DFT results

At the HSE06 level, the point defect B_N in c-boron nitride (charge +3, spin 1/2, about C1 symmetry, nucleus: B with 4 N at 1.53 to 1.61 Å, 2.32 Å from the atom with the most spin) (remark: this charge is never the stable one; in a test radical the isotropic part was over 25% off the all-electron value) shows a smallest-magnitude ¹¹B A-tensor principal component of 11.6 MHz, a ¹¹B principal hyperfine component A_2 (intermediate in magnitude) of 13.3 MHz, a principal ¹¹B hyperfine coupling constant with the largest absolute value of 16.8 MHz and a core spin-polarisation contribution to the ¹¹B Fermi contact term of -0.66 MHz.